Simulation summary

Formula; Space group; Method; Remark; Result
Br3Cl; P-1; rev-vdW-DF2; -; V/N 32.4 A^3/atom
AlTa3O9; P-6c2; r²SCAN; without LO-TO splitting; highest Γ-point phonon frequency 1008 cm⁻¹
Fe7Al3 intermetallic; C2/m, monoclinic; r²SCAN; -; "modulus of rigidity (G) 58 GPa; Young's modulus E 155 GPa"
K8Sb2Se; P3m1, trigonal; r²SCAN; -; V/N 38.6 A^3/atom